DFT results

compound, space group, case, functional, remark, result
silicon, -, "Crᵢ–Sn_Si pair, charge +1, spin 5/2, about C2v symmetry, nucleus: Si with 4 Si at 2.33 to 2.42 Å and 1 Cr at 2.48 Å, 2.48 Å from the atom with the most spin, mean of 2 alike", DD-PBE0 on HSE06 geometries, the isotropic part lacks core polarization, isotropic ²⁹Si hyperfine coupling a 6.58 MHz; axial ²⁹Si hyperfine coupling b (A∥ = a + 2b) 0.88 MHz
Ni(CO)₄* → Ni(CO)₃* + CO* on NiSi₂(111) with Si termination and a CO precoverage of 5.2 per nm², -, surface cell area 1.15 nm², optB88-vdW//rev-vdW-DF2, the same calculation in rev-vdW-DF2 missed its lab check on clean surfaces' barriers; the surface itself rearranges; any barrier to entering the layer is left out, energy of the transition state relative to the gas-phase reactant -0.16 eV
m-zirconium dioxide, -, "Ti_Zr–La_Zr pair, charge 0, spin 1/2, about C1 symmetry, nucleus: O with 3 Zr at 2.05 to 2.18 Å, 2.71 Å from the atom with the most spin", HSE, "a lower, rearranged state exists", isotropic ¹⁷O hyperfine coupling a -3.27 MHz; axial ¹⁷O hyperfine coupling b (A∥ = a + 2b) -3.72 MHz; quadrupole coupling eQVzz/h of ¹⁷O -0.62 MHz; field-gradient asymmetry η 0.59; net spin on the atom (in its Voronoi cell) 0.020 electrons; net s spin on the atom (in its PAW sphere) 0.001 electrons
orthorhombic SBT, Cmc2₁, Mn_Sr center, HSE, less sure for a partly filled d or f shell; an unsure finite-size correction; the carriers may be the host's own; a charge may not be stable; the host's gap is unsure; this method missed its lab check, transition level above valence band (+5/+3) 0.30 eV; transition level below conduction band (+5/+3) 3.45 eV
"threefold-coordinated Si atom with one dangling bond and three Si neighbours, near the interface between HfSiO₄ and Si(001)", -, "0.6 Å into the Si from interface 1, the upper (001) face of Si against HfSiO4, total charge 0, reaction: Si-H → H in one of that atom's back bonds", HSE06 + transition-state theory with a kT/h prefactor, one path at one site in one model; this method missed its lab check, log10 of the zero-point-corrected forward rate per second (at 125 °C) -8.9; log10 of the zero-point-corrected forward rate per second (at 400 °C) 0.2
MgZn₇Se₈, F4̄3m, "Nb_Zn center, ordered alloy, Wyckoff position 4b, coordinated by 4 Se at an average distance of 2.47 Å", r²SCAN, -, "distance from the Nb atom to its nearest neighbour, Se (charge +3) 2.42 Å; displacement of the Nb atom from the lattice site (charge +3) 0.04 Å; distance from the Nb atom to its nearest neighbour, Se (charge +2) 2.50 Å; displacement of the Nb atom from the lattice site (charge +2) 0.04 Å; distance from the Nb atom to its nearest neighbour, Se (charge +1) 2.57 Å; displacement of the Nb atom from the lattice site (charge +1) 0.03 Å"
Ir(111)-(2×2) with 0.25 ML of O in fcc sites, -, "C atom (bonded to 2 H and 2 C) of intact adsorbed EtCOOH, adsorption density 0.98 nm⁻²", r2SCAN ΔSCF on r2SCAN+rVV10 geometries, "its lab check passed, but had no case like this; at best metastable, as a reacted form is lower; the hole is probably overscreened in this small cell", "core-level C 1s binding energy (from the Fermi level, calibrated to one measured line) 285.37 eV"
a-In-Ga-Zn-O (In:Ga:Zn = 4:1:1) containing an O_i defect, -, averaged over sites, HSE06 (relaxed in HSE06), "a learned potential made the glass; not checked against measurements, and a related check on crystals missed", transition level above valence band (-1/-2) 1.15 eV